Simulation summary

Formula; Case; Theory; Remark; Segregation energy from a substitutional site in bulk NiSi (negative if bound) [eV]
NiSi (MnP-type), (101) twin boundary, P on Si site; substituted for Si where the boundary is most open, one solute atom per 1.01 nm² of grain boundary; r2SCAN; not checked against measurements; -0.06